Formula, Symmetry, Case, Theory, Remark, Result
dissociative electron attachment to gas-phase BH₃(AsH₃) yielding H⁻ and BH₂(AsH₃), -, -, ωB97M-V//ωB97X-D3(BJ), not checked against measurements, thermochemical threshold Eth(0 K) 3.34 eV
polar o-HfO₂ with 6.25% of the cations replaced by Mg and 3.12% of the O sites left vacant as compensation, -, "stress-free boundary conditions, one quasirandom Hf₃₀Mg₂O₆₂ simulation cell, whole-cell polarization switching that swaps polar and spacer layers", DFT (PBEsol), not checked against measurements; another path to the same state is lower, polarisation switching barrier 112.8 meV per formula unit
adsorbate-free Mo (110) facet, -, "N atom (bonded to 3 C, and to Mo of the surface; one of 2 alike) of intact adsorbed 1,3-dimethylimidazol-2-ylidene, adsorbed at a surface density of 0.89 × 10¹⁴ per cm²", r2SCAN ΔSCF on r2SCAN+rVV10 geometries, not checked against measurements, "core-level N 1s binding-energy shift (relative to N bonded to 3 C in gaseous IMe, after adding the adsorbate-free surface's work function) -1.08 eV; initial-state part of the N 1s shift (relative to N bonded to 3 C in gaseous IMe, after adding the adsorbate-free surface's work function) 1.77 eV; final-state (screening) part of the N 1s shift (relative to N bonded to 3 C in gaseous IMe, after adding the adsorbate-free surface's work function) -2.85 eV"
CHNH adsorbed on Ir(111), -, -, r2SCAN+rVV10//rev-vdW-DF2, the same calculation in rev-vdW-DF2 missed its lab check, "formation energy relative to CH₄(g), NH₃(g) and H₂(g) 0.90 eV"
gaseous SH(OEt), -, name: ethoxohydridosulfur, ωB97M-V without VV10//ωB97X-D3(BJ), -, molecular dipole moment 1.74 D
non-crystalline InGaZnO₄, -, "In atom (bonded to 6 O; 3.96 Å from the defect) at an O vacancy holding one H (charge -1; as H on metal; the missing O was bonded to 1 In and 3 Ga; nearest metals Ga at 2.0 Å, Ga at 2.2 Å, Ga at 2.5 Å, In at 2.5 Å and In at 2.9 Å)", r2SCAN meta-GGA, "not checked against measurements; a learned potential made the glass; metals trap two of the electrons, and in HSE06 such forms are almost never as stable as charge +1; without the cell's charged background, about 0.2 eV higher per unit of positive charge; with the core hole its sign may differ", initial-state chemical shift of the In 1s binding energy from its mean in the defect-free film 0.06 eV; initial-state chemical shift of the In 1s XPS binding energy from the same atom's defect-free value 0.03 eV
gas-phase reaction Hf(NMe2)2(OH)2 → Hf(NMe2)2(OH) + OH, -, -, a collision-limit estimate on r2SCAN-D4//PBE0-D3(BJ), not checked against measurements, upper limit of log10 k∞ (k∞ in s⁻¹) at 200 °C -41.0; upper limit of log10 k∞ (k∞ in s⁻¹) at 300 °C -30.9; upper limit of log10 k∞ (k∞ in s⁻¹) at 400 °C -23.8
bare (0001) face of ruthenium, -, "reaction Hf(OtBu)4 → C16H35HfO4* + H* (by C-H scission; Hf(OtBu)4 = tetrakis(tert-butoxo)hafnium) at a full inhibitor layer of trimethoxy(propyl)silane (bound by Si(nPr)(OMe)3 → SiC6H15O3* + ½ H2; 1.9 per nm²), 10 Pa gas pressure, 1.57 nm² cell", transition-state theory on optB88-vdW//r2SCAN+rVV10, "not checked against measurements; an unconfirmed saddle; assumes that the H is carried off; the inhibitors move aside, over an unknown barrier; with estimated vibrations", "log10 of the net rate per site in s⁻¹ at 150 °C, ignoring competing reactions -6.7; log10 of the net rate per site in s⁻¹ at 250 °C, ignoring competing reactions -6.5; log10 of the net rate per site in s⁻¹ at 350 °C, ignoring competing reactions -6.3"
amorphous SiO₂ film surface with an areal OH density of 4.1/nm², -, "reaction O-H* + Hf(OtBu)4 → O-Hf(OtBu)3* + tBuOH (Hf(OtBu)4 = tetrakis(tert-butoxo)hafnium) at a full inhibitor layer of bis(dimethylamino)dimethylsilane (bound by SiMe2(NMe2)2 + H* → SiC4H12N* + C2H7N; 2.1 per nm²), less one molecule per cell,, 1.45 nm² of surface per supercell", r2SCAN+rVV10, one patch of a glass that a learned potential made; the reference layer relaxed to a lower form; the slab has a lower form, Bader charge of the reacting H atom at the transition state 0.63 e; Bader charge of the reacting Hf atom at the transition state 2.66 e
amorphous In-Ga-Zn oxide (In:Ga:Zn = 2:2:1), -, "O atom (bonded to 1 In, 1 Ga and 1 Zn; 3.15 Å from the defect) at interstitial H (charge -1; as H on metal; nearest metals Ga at 1.6 Å, In at 1.9 Å, Ga at 2.7 Å, Zn at 3.1 Å and Ga at 3.2 Å)", HSE06 on r2SCAN geometries, such values missed their lab check; a learned potential made the glass; usually not the lowest form at this charge, ¹⁷O C_Q 4.64 MHz
gas-phase dissociation MoCl3(OEt)⁻ → MoCl2(OEt) + Cl⁻, -, -, ωB97M-V//ωB97X-D3(BJ), not checked against measurements, ΔE_diss(0 K) 2.22 eV
wurtzite AlN with Sc on 25% of the cation sites, -, "(0001) film at +3% biaxial strain, one quasi-random Al36Sc12N48 cell, uniform polarization reversal through the layered hexagonal structure", r2SCAN+rVV10, this method missed its lab check; real films switch at far lower fields, "Ec (intrinsic, max. path slope, forward) 13.3 MV/cm; intrinsic switching field from the maximum slope of the energy path, backward 12.8 MV/cm"
SiO/W(110), -, -, r2SCAN+rVV10//rev-vdW-DF2, the same calculation in rev-vdW-DF2 missed its lab check on binding energies, harmonic Gibbs free energy of adsorption at 10 Pa and 200 °C -2.70 eV; harmonic Gibbs free energy of adsorption at 10 Pa and 300 °C -2.45 eV; harmonic Gibbs free energy of adsorption at 10 Pa and 400 °C -2.21 eV
an isolated pair of neutral Al and Nb atoms, -, lowest electronic state found, scalar-relativistic r2SCAN, -, gap from the lowest to the next electron configuration found with the atoms 1.2 Å apart 0.74 eV; gap from the lowest to the next electron configuration found with the atoms 1.3 Å apart 0.41 eV; gap from the lowest to the next electron configuration found with the atoms 1.4 Å apart 0.04 eV; gap from the lowest to the next electron configuration found with the atoms 1.5 Å apart 0.46 eV; gap from the lowest to the next electron configuration found with the atoms 1.6 Å apart 0.72 eV; gap from the lowest to the next electron configuration found with the atoms 1.8 Å apart 0.33 eV
2H-WSe2, P63/mmc, Mn on W's site, HSE06 hybrid DFT, -, "Mn–Se nearest-neighbour bond length for charge -2 2.42 angstrom; distance of the Mn atom from the lattice site, charge -2 0.25 angstrom"
amorphous InGaO_x (In/Ga = 3/1), -, "O atom (bonded to 4 In at 2.09 to 2.32 Å), quenched sample no. 4, free of defects", HSE06 on r2SCAN geometries, such values missed their lab check; a learned potential made the glass, ¹⁷O C_Q 3.56 MHz
the aqueous equilibrium [MoO2(OH)2(H2O)] + HF ⇌ [MoO2F(OH)(H2O)2], -, -, r2SCAN-D4/SMD//B3LYP-D4 with 12 explicit outer waters, "not checked against measurements, and ωB97M-V/SMD's mean absolute error on binding constants is 1.8 log units", decimal logarithm of the equilibrium constant K at 25 °C 4.2
bare (0001) surface of α-Al₂O₃, -, "surface O atom (bonded to 3 Al, and to Mg of the adsorbate; 0.1 Å below the adsorbate-free surface's top heavy atom; one of 3 alike) beside intact adsorbed MgCp2, adsorbed at a surface density of 0.73 × 10¹⁴ per cm²", r2SCAN on r2SCAN+rVV10 geometries, "partly dissociated, with a bond stretched by over 18%", net Bader charge of the oxygen atom in the ground state -1.68 e; Bader charge of O with the core hole (hole charge included) -0.96 e; highest minus lowest initial-state O 1s core-level shift (CLS) among like atoms 0.06 eV
"H₂ adsorbed on chlorinated m-HfO₂(1̄11) (2.3 nm⁻² terminal Cl, 6.9 nm⁻² bridging Cl)", -, "undissociated, 0.76 molecules/nm²", r2SCAN+rVV10, -, minimum non-bonding separation of adsorbate H from surface Cl 3.20 angstrom; largest change in H-H bond length on adsorption 0.003 angstrom
amorphous Ga2O3, -, "H atom (of a hydroxyl; nearest O at 0.981 and 1.54 Å; its O has Ga at 1.93 Å (which has 5 O), Ga at 1.96 Å (5 O)) at interstitial H (charge -1; as a hydroxyl; nearest metals Ga at 2.4 Å, Ga at 2.5 Å, Ga at 2.5 Å, Ga at 2.6 Å and Ga at 2.7 Å)", r2SCAN meta-GGA, "such values missed their lab check, which had only other elements; a learned potential made the glass; metals trap two of the electrons, and in HSE06 such forms are almost never as stable as charge +1; includes a lasting rearrangement of the glass", nuclear quadrupole coupling constant C_Q of ²H 0.224 MHz; EFG asymmetry parameter η 0.04
an isolated pair of neutral Ne and Ni atoms, -, "lowest electronic state found, relative to the separate atoms", scalar-relativistic Hartree-Fock, not checked against measurements, V(r = 1.6 Å) 3.365 eV; V(r = 1.8 Å) 1.813 eV; V(r = 2 Å) 1.103 eV; V(r = 2.2 Å) 0.710 eV; V(r = 2.4 Å) 0.462 eV; V(r = 2.6 Å) 0.299 eV
gaseous PhPO3H2, -, name: phenylphosphonic acid, ωB97X-D3(BJ), -, minimum Hirshfeld charge on a single OH group -0.05 e; most positive stockholder (Hirshfeld) charge on a single OH moiety -0.04 e; net atomic charge of phosphorus in the Hirshfeld scheme 0.49 e; stockholder (Hirshfeld) charge on the O atom that carries no H -0.43 e; stockholder (Hirshfeld) charge on the C atom that carries no H -0.08 e; minimum Hirshfeld charge on a single CH group 0.01 e
O vacancy near the interface of HfO₂/SiO₂ on the Si(110) substrate, -, "2.2 Å into the amorphous SiO2 from interface 2, the first interface of SiO2 with HfO2, at a site bonded to 1 Hf + 1 Si", HISS, one site in one model; the same calculation in HSE06 missed its lab check, "effective correlation energy U (negative for negative-U behavior), charge state +1 0.53 eV"
SiClBr₂⁻(g) → SiBr₂(g) + Cl⁻(g), -, -, ωB97M-V//ωB97X-D3(BJ), not checked against measurements, ΔE_diss(0 K) 2.32 eV